Calculated properties

compound & case & method & remark & result \\
\hline
non-crystalline In–Ga–Zn oxide with [In]:[Ga]:[Zn] = 3:2:1 & In atom (bonded to 6 O; 3.66 Å from the defect) at an O vacancy (charge +2; the missing O was bonded to 2 In and 1 Zn; nearest metals In at 2.3 Å, In at 2.6 Å, Zn at 2.8 Å, Ga at 2.9 Å and Ga at 3.4 Å) & LAK on r2SCAN geometries & such values missed their lab check, which had only other elements; a learned potential made the glass & indium-115 quadrupolar coupling C_Q -147 MHz \\
gas-phase reaction In(iPr-amd) + H2O → In(OH) + HiPr-amd & iPr-amd: N,N'-diisopropylacetamidinato & PBE0-D3(BJ) & - & imaginary frequency of the transition state (absolute value) 67 cm-1; O-H distance of the breaking bond at the TS 1.073 Å; In-N distance of the breaking bond at the TS 3.138 Å; RTS(N-H) for bond formation 1.477 Å; RTS(In-O) for bond formation 2.350 Å \\